First-principles data

freestanding (001)-oriented ZrO2 thin film 6 cation layers thick, cut from the ferroelectric orthorhombic Pca2_1 phase, bulk P ∥ c, 1×2 cell, 2 × [OH⁻(ads) on the +P face, H⁺(ads) on the −P face] + 2 Sm_Zr + 1 V_O per 53 Å² cell, central layers doped by LDA on r2SCAN+rVV10 geometries (remark: not checked against measurements; the doped film is only metastable; includes a rearrangement of a face) => Sm solution energy with bixbyite Sm2O3 as source and monoclinic ZrO2 as sink -0.171 eV per Sm